DFT results

AgInCuSn [Pmn21] (+2.4% shear strain between [100] and [010]) was studied in CHGNet 0.3.0 (machine-learned potential) (remark: doubtful: it relaxed to a cell whose proportions differ from the given one's by over 8%), where its E(ε) − E(0) equals 0.142 meV per atom and its shear stress component equals 0.096 GPa.